Within LAK, Fe3AlGe [Pm-3m] is found to have a calculated E_gap of 0.00 eV.
SnSi7 [Pm] (+1.5% biaxial strain in the (100) plane) was studied in GFN1-xTB (tight binding) (remark: without LO-TO splitting), where its top zone-centre optical mode equals 452 1/cm.
Within SCAN, ordered MgS0.25Se0.25Te0.5 [P-42m] (+1% biaxial strain in the (001) plane) is found to have a calculated minimum vertical band gap of 2.390 eV.
Within DFT-PBEsol, LiBSe2 [Cm] (remark: without LO-TO splitting) is found to have a top zone-centre optical mode of 813 1/cm.
Within revPBE, Sr3Mo2O7 [I4/mmm] (on the lattice of Sr3V2O7) is found to have a near-Fermi-level density of states (DOS, window half-width ≈ 0.4 eV) of 0.361 states/eV per atom.
Within DFT-PBE, Hf2Ta3C5 [C2/m] is found to have an E_f of -0.81 eV atom⁻¹.
Within GFN1-xTB (tight binding), NbWS2Se2 [P-6m2] (+3% uniaxial strain along [11-20]) is found to have a near-Fermi-level density of states (DOS, window half-width ≈ 0.2 eV) of 0.742 states/eV per atom, a strain energy of 2.715 meV atom⁻¹ and a uniaxial tensile stress (negative in compression) of 2.565 GPa.
Within DFT-HSE06, thorium ditelluride [Pnma] is found to have a calculated E_gap of 0.61 eV.